Simulation summary

Formula & Symmetry & Case & Functional & Volume [Å^3/atom] \\
\hline
C1 Ti1 V1 & P-3m1, No. 164 & 4/4 superlattice & DFT-PBEsol & 12 \\
ordered Sc0.5In0.5N & P4/nmm, No. 129 & biaxial ε_∥ = +1.5%, (001) plane & DFT-PBEsol & 12 \\